regular O atom near the interface of amorphous Al₂O₃ on cubic bixbyite (Ia3̄) In₂O₃(001), 1.9 Å into the amorphous Al2O3 from interface 2, total charge +1, reaction: O-H → H on another O, sought towards the channel's middle by DFT-r2SCAN (remark: one path at one site in one model; only H's modes are counted; not checked against measurements) → ΔZPE of the forward barrier for H -0.135 eV, zero-point energy correction to the forward activation energy, with deuterium -0.096 eV, ΔZPE‡_rev (H) -0.133 eV, zero-point energy correction to the reverse barrier for deuterium -0.094 eV, ZPE correction to ΔE_rxn with ordinary hydrogen (protium) -0.002 eV, ΔE_ZPE (reaction, D) -0.002 eV
regular Si–O bond near the a-SiO₂/a-InGaZnO₄ interface (model 2), 2.1 Å into the amorphous SiO2 from interface 1, total charge 0, reaction: Si-O + H2O → Si-OH + H-O by DFT-r2SCAN (remark: one path at one site in one model; may include a change elsewhere in the stack; only H's modes are counted, with one too many at the saddle; not checked against measurements) → ΔZPE of the forward barrier for H -0.029 eV, zero-point energy correction to the forward activation energy, with deuterium -0.020 eV, ΔZPE‡_rev (H) -0.012 eV, zero-point energy correction to the reverse barrier for deuterium -0.009 eV, ZPE correction to ΔE_rxn with ordinary hydrogen (protium) -0.017 eV, ΔE_ZPE (reaction, D) -0.012 eV
a Si dangling bond (backed by three Si) near the interface of HfO2 on Si(001), 0.7 Å into the Si from interface 2, the lower (001) face of Si against HfO2, total charge 0, reaction: Si• + H2O → Si-OH + H by DFT-r2SCAN (remark: one path at one site in one model; the released atom ends up bonded, not free; an end point may not be fully relaxed; more than one step, with one saddle converged; the path dips below its end; only H's modes are counted, with one too many at the saddle; not checked against measurements) → ΔZPE of the forward barrier for H -0.010 eV, zero-point energy correction to the forward activation energy, with deuterium -0.007 eV, ΔZPE‡_rev (H) 0.149 eV, zero-point energy correction to the reverse barrier for deuterium 0.105 eV, ZPE correction to ΔE_rxn with ordinary hydrogen (protium) -0.159 eV, ΔE_ZPE (reaction, D) -0.112 eV
an O vacancy near the interface of SiO2 on the polar faces of 4H-SiC, 5.2 Å into the amorphous SiO2 from interface 1, the Si face, (0001), of 4H-SiC against SiO2, total charge 0, reaction: Si-Si + H2 → Si-H + H-Si by DFT-r2SCAN (remark: one path at one site in one model; only H's modes are counted; not checked against measurements) → ΔZPE of the forward barrier for H 0.046 eV, zero-point energy correction to the forward activation energy, with deuterium 0.033 eV, ΔZPE‡_rev (H) -0.100 eV, zero-point energy correction to the reverse barrier for deuterium -0.071 eV, ZPE correction to ΔE_rxn with ordinary hydrogen (protium) 0.146 eV, ΔE_ZPE (reaction, D) 0.103 eV